DFT results

At the DFT-r2SCAN level, Zr8V7Ge8 (space group P-4m2) (remark: the magnetic order is undecided) shows a maximum atomic magnetic moment μ_max of 1.25 μ_B, a magnetisation μ0M of 0.00 T and an absolute value of the spin polarization at EF of 0.00 %.
At the r2SCAN+U level, Rh2MoO6 (space group P42/mnm) shows a maximum atomic magnetic moment μ_max of 0.68 μ_B, a magnetisation μ0M of 0.00 T and an absolute value of the spin polarization at EF of 67 %.
At the DFT-r2SCAN level, yttrium magnesium silicide (Y₄MgSi₃) (space group I4/mcm) (remark: the magnetic order is undecided) shows a maximum atomic magnetic moment μ_max of 0.06 μ_B, a magnetisation μ0M of 0.05 T, an absolute value of the spin polarization at EF of 16 % and an energetic preference for ferromagnetism over the lowest-lying alternative ordering of 3 meV per magnetic atom.
At the DFT-r2SCAN level, ReC₁₂As₃N₁₂F₃₂ (space group P1) (remark: the magnetic order is undecided) shows a maximum atomic magnetic moment μ_max of 0.85 μ_B, a magnetisation μ0M of 0.03 T and an energetic preference for ferromagnetism over the lowest-lying alternative ordering of 0.0 meV per magnetic atom.
According to DFT-r2SCAN, Magnéli phase Ti₉O₁₇ (remark: the magnetic order is undecided) has a maximum atomic magnetic moment μ_max of 0.29 μ_B, a magnetisation μ0M of 0.04 T, an absolute value of the spin polarization at EF of 83 % and an energetic preference for ferromagnetism over the lowest-lying alternative ordering of -2 meV per magnetic atom.
At the DFT-r2SCAN level, Hf3Zr3Os4Tl3 (space group I4mm) (remark: the magnetic order is undecided) shows a maximum atomic magnetic moment μ_max of 0.15 μ_B, a magnetisation μ0M of 0.00 T, an absolute value of the spin polarization at EF of 0.00 % and an energetic preference for ferromagnetism over the lowest-lying alternative ordering of -1 meV per magnetic atom.
According to DFT-PBEsol, intermetallic Cr₈Mn (space group I4/mmm) (remark: the magnetic order is undecided) has a maximum atomic magnetic moment μ_max of 0.55 μ_B, a magnetisation μ0M of 0.00 T, an absolute value of the spin polarization at EF of 0.00 % and an energetic preference for ferromagnetism over the lowest-lying alternative ordering of -3 meV per magnetic atom.
According to r2SCANh, K8Ba3HgIr4O16 (space group C2) (remark: the magnetic order is undecided) has a maximum atomic magnetic moment μ_max of 1.18 μ_B, a magnetisation μ0M of 0.00 T and an energetic preference for ferromagnetism over the lowest-lying alternative ordering of -1 meV per magnetic atom.
According to DFT-r2SCAN, MnNi3N (space group Pm-3m) has a maximum atomic magnetic moment μ_max of 4.13 μ_B, a magnetisation μ0M of 1.19 T, an absolute value of the spin polarization at EF of 67 % and an energetic preference for ferromagnetism over the lowest-lying alternative ordering of 57 meV per magnetic atom.
According to r2SCAN+U, aluminum vanadium oxide (Al₃VO₆) (space group C2/c) has a maximum atomic magnetic moment μ_max of 1.56 μ_B, a magnetisation μ0M of 0.00 T and an energetic preference for ferromagnetism over the lowest-lying alternative ordering of -1 meV per magnetic atom.
At the DFT-r2SCAN level, vanadium cobalt boride (V₃Co₂B₄) (space group Immm) shows a maximum atomic magnetic moment μ_max of 1.54 μ_B, a magnetisation μ0M of 0.00 T, an absolute value of the spin polarization at EF of 0.00 % and an energetic preference for ferromagnetism over the lowest-lying alternative ordering of -5 meV per magnetic atom.
According to DFT-r2SCAN, intermetallic Mn₂CoSn₃ (space group Cmmm) has a maximum atomic magnetic moment μ_max of 3.46 μ_B, a magnetisation μ0M of 0.81 T, an absolute value of the spin polarization at EF of 11 % and an energetic preference for ferromagnetism over the lowest-lying alternative ordering of 12 meV per magnetic atom.
At the DFT-r2SCAN level, calcium manganese oxide (CaMnO₂) (space group R3̄m) shows a maximum atomic magnetic moment μ_max of 4.24 μ_B, a magnetisation μ0M of 0.00 T and an energetic preference for ferromagnetism over the lowest-lying alternative ordering of -20 meV per magnetic atom.
According to DFT-r2SCAN, Mg11Zn4CrS16 (space group I4/mmm) (remark: the magnetic order is undecided) has a maximum atomic magnetic moment μ_max of 3.28 μ_B, a magnetisation μ0M of 0.08 T, an absolute value of the spin polarization at EF of 86 % and an energetic preference for ferromagnetism over the lowest-lying alternative ordering of 2 meV per magnetic atom.
According to DFT-r2SCAN, Ti5B2O3 (space group Cmmm) has a maximum atomic magnetic moment μ_max of 0.78 μ_B, a magnetisation μ0M of 0.00 T, an absolute value of the spin polarization at EF of 0.00 % and an energetic preference for ferromagnetism over the lowest-lying alternative ordering of -114 meV per magnetic atom.
At the DFT-HSE06 level, La12AgCu11O36 (space group P-1) (remark: the magnetic order is undecided) shows a maximum atomic magnetic moment μ_max of 0.99 μ_B and a magnetisation μ0M of 0.00 T.
At the r2SCAN+rVV10 level, calcium europium arsenide (CaEu₂As₄) (space group Fdd2) shows a maximum atomic magnetic moment μ_max of 6.75 μ_B, a magnetisation μ0M of 0.92 T, an absolute value of the spin polarization at EF of 84 % and an energetic preference for ferromagnetism over the lowest-lying alternative ordering of 12 meV per magnetic atom.
At the DFT-HSE06 level, rubidium gadolinium scandium oxide (Rb₃GdSc₂O₆) (space group C2/m) (remark: the magnetic order is undecided) shows a maximum atomic magnetic moment μ_max of 6.87 μ_B, a magnetisation μ0M of 0.43 T and an energetic preference for ferromagnetism over the lowest-lying alternative ordering of 0.0 meV per magnetic atom.
At the DFT-r2SCAN level, CoN (space group P42/mmc) shows a maximum atomic magnetic moment μ_max of 1.57 μ_B, a magnetisation μ0M of 1.20 T, an absolute value of the spin polarization at EF of 84 % and an energetic preference for ferromagnetism over the lowest-lying alternative ordering of 5 meV per magnetic atom.
At the r2SCAN+rVV10 level, Cs₂Rb₆H₃O (space group R3̄m) shows a maximum atomic magnetic moment μ_max of 0.02 μ_B, a magnetisation μ0M of 0.02 T and an absolute value of the spin polarization at EF of 6 %.
At the r2SCAN+U level, lanthanum copper nickel oxide (La₈CuNi₃O₁₆) (space group C2/m) (remark: the magnetic order is undecided) shows a maximum atomic magnetic moment μ_max of 1.60 μ_B and a magnetisation μ0M of 0.03 T.
At the DFT-HSE06 level, nickel vanadium oxide (Ni₆V₂O₉) (space group C2/m) shows a maximum atomic magnetic moment μ_max of 1.69 μ_B, a magnetisation μ0M of 0.00 T and an energetic preference for ferromagnetism over the lowest-lying alternative ordering of -62 meV per magnetic atom.
At the DFT-r2SCAN level, Sr₃La₅Mn₄Ta₄O₂₄ (space group P1) shows a maximum atomic magnetic moment μ_max of 4.18 μ_B, a magnetisation μ0M of 0.20 T and an energetic preference for ferromagnetism over the lowest-lying alternative ordering of -3 meV per magnetic atom.
According to DFT-r2SCAN, CaCu(PO₄)(OH) (space group P2₁2₁2₁) (remark: the magnetic order is undecided) has a maximum atomic magnetic moment μ_max of 0.69 μ_B, a magnetisation μ0M of 0.13 T and an energetic preference for ferromagnetism over the lowest-lying alternative ordering of 0.0 meV per magnetic atom.
According to DFT-r2SCAN, FeCo3 (space group Fm-3m) has a maximum atomic magnetic moment μ_max of 2.94 μ_B, a magnetisation μ0M of 2.24 T, an absolute value of the spin polarization at EF of 71 % and an energetic preference for ferromagnetism over the lowest-lying alternative ordering of 290 meV per magnetic atom.
According to DFT-r2SCAN, Heusler Co2HfSn (space group Fm-3m) has a maximum atomic magnetic moment μ_max of 1.23 μ_B, a magnetisation μ0M of 0.39 T, an absolute value of the spin polarization at EF of 100 % and an energetic preference for ferromagnetism over the lowest-lying alternative ordering of 128 meV per magnetic atom. Experimentally, it has a saturation moment per atom of 0.388 μB (L2_1).
At the DFT-HSE06 level, Ba₇Cu₈PdSi₁₆O₄₈ (space group Cm) (remark: the magnetic order is undecided) shows a maximum atomic magnetic moment μ_max of 0.74 μ_B, a magnetisation μ0M of 0.00 T and an energetic preference for ferromagnetism over the lowest-lying alternative ordering of -3 meV per magnetic atom.
According to DFT-r2SCAN, chromium niobium oxide (CrNb₁₄O₁₅) (space group Pmmm) has a maximum atomic magnetic moment μ_max of 2.24 μ_B, a magnetisation μ0M of 0.00 T, an absolute value of the spin polarization at EF of 0.00 % and an energetic preference for ferromagnetism over the lowest-lying alternative ordering of -55 meV per magnetic atom.
At the DFT-r2SCAN level, sodium nickel vanadium oxide (NaNiVO₄) (space group P4₁22) shows a maximum atomic magnetic moment μ_max of 1.62 μ_B, a magnetisation μ0M of 0.00 T and an energetic preference for ferromagnetism over the lowest-lying alternative ordering of -1 meV per magnetic atom.
At the DFT-r2SCAN level, intermetallic Mg₄Ru₃Pt₉ (space group Pm3̄m) shows a maximum atomic magnetic moment μ_max of 0.86 μ_B, a magnetisation μ0M of 0.00 T, an absolute value of the spin polarization at EF of 0.00 % and an energetic preference for ferromagnetism over the lowest-lying alternative ordering of -11 meV per magnetic atom.
According to DFT-r2SCAN, Ti18Al5Sb6N9 (space group Cm) (remark: the magnetic order is undecided) has a maximum atomic magnetic moment μ_max of 0.15 μ_B, a magnetisation μ0M of 0.01 T and an absolute value of the spin polarization at EF of 4 %.
At the r2SCAN+rVV10 level, intermetallic Zr₂CuBi₃ (space group P4̄m2) (remark: the magnetic order is undecided) shows a maximum atomic magnetic moment μ_max of 0.06 μ_B, a magnetisation μ0M of 0.02 T, an absolute value of the spin polarization at EF of 17 % and an energetic preference for ferromagnetism over the lowest-lying alternative ordering of 1 meV per magnetic atom.